Computed values

hexagonal SiC [P63mc, No. 186], interstitial Al at the Si core of the basal 90° Shockley partial, 4H polytype, Burgers vector 1/3⟨1-100⟩, line along ⟨11-20⟩, glide plane (0001), core structure: glide set, with the double-period reconstruction, one defect per 12.3 Å of line by r2SCAN meta-GGA (remark: this method missed its lab check in Si) → dislocation binding energy for a Fermi level 0.48 eV above the valence band maximum, positive if attractive 1.02 eV, dislocation binding energy for a Fermi level 2.4 eV above the valence band maximum, positive if attractive 4.14 eV
Ru(0001), with a quarter layer of O in hcp hollows (2×2), Ga atom (in C4H10Ga; bonded to 2 C, and to 3 Ru of the surface) of reacted GaEt3 (split into C4H10Ga (on Ru) and C2H5 (on Ru)), coverage 0.99 per nm² by r²SCAN ΔSCF on r²SCAN+rVV10 geometries (remark: its lab check passed, but had no case like this; its calibration, in a metal, may not carry over; other products may be lower) → Fermi-referenced Ga 2p3/2 XPS binding energy calibrated to a single measured peak 1115.92 eV
CH3CH* → CH3* + CH* on the Ni/Si-terminated NiSi(010) surface (b < a < c) by RPBE//rev-vdW-DF2 (remark: not checked against measurements) → ΔE_rxn (species adsorbed separately) -0.04 eV
a-InGaZnO (In:Ga:Zn = 2:1:1), Zn atom (bonded to 4 O; 2.85 Å from the defect) at interstitial H (charge +1; as a hydroxyl; nearest metals Ga at 2.5 Å, Zn at 2.6 Å, In at 2.7 Å, Zn at 2.8 Å and In at 3.0 Å) by r2SCAN meta-GGA (remark: such values missed their lab check; a learned potential made the glass; includes a lasting rearrangement of the glass) → ⁶⁷Zn quadrupolar coupling constant C_Q -36.9 MHz, quadrupole asymmetry parameter η 0.23
Si0.5Ge0.5(100), with OH on each dimer's Si and H on its Ge, on alternate sides of the row, after replacing 1.6 OH per nm² by F, reaction OH(surface) + HF(g) → F(surface) + H2O(g), cell area 1.23 nm² by r²SCAN+rVV10 (remark: this method missed its lab check on metals; one random arrangement of the alloy) → avg. reaction energy, zero to current coverage -0.41 eV, mean ΔE_rxn from 0.8 nm⁻² up to this coverage -0.42 eV
amorphous Si3N4 surface with 4.3 NH2 nm⁻² and 4.3 NH nm⁻², reaction N-H* + MoO2Br2 → N-MoO2Br* + HBr, supercell area of 1.16 nm² by optB88-vdW//r²SCAN+rVV10 (remark: not checked against measurements; its edge-sharing tetrahedra may be unusually reactive; one patch of a glass that a learned potential made; the slab has a lower form) → E(separated products) − E(separated reactants) -0.14 eV, net reaction energy with reactants and products at infinite separation and the surface annealed -0.23 eV
a free-standing (011) film of 6 cation layers cut from polar orthorhombic (Pca21) HfO2, polar axis c, 1×2 cell, with 1 × (O²⁻ added on the positive face and O²⁻ taken off on the negative face) per 74 Å² cell by HSE06 on r²SCAN+rVV10 geometries (remark: this method missed its lab check; the k-mesh can miss a band edge) → depth of the bulk valence band maximum below the vacuum level of the positive polar face 6.97 eV, IP (bulk VBM, P⁻ surface) 7.67 eV
amorphous WO3 with an OH density of 4.1 nm⁻², as a model of native W oxide, reaction O-H* + Ru(EtCp)2 → O-Ru(EtCp)* + EtCpH (Ru(EtCp)2 = bis(ethylcyclopentadienyl)ruthenium) at a full inhibitor layer of trimethoxy(propyl)silane (bound by Si(nPr)(OMe)3 + H* → SiC5H13O2* + CH4O; 2.0 per nm²), cell footprint 1.46 nm², gas pressure set to 10 Pa by transition-state theory on HSE06-D3(BJ)//r²SCAN+rVV10 (remark: not checked against measurements; a surface atom is drawn up, over an unknown barrier; no saddle was found; one patch of a glass that a learned potential made; the products lie above the transition state; with estimated vibrations) → log10 of the probability of reaction per gas-surface collision at 250 °C -28.7